- AlAsInP (R3m): GFN1-xTB (tight binding) volume 24 Å3/atom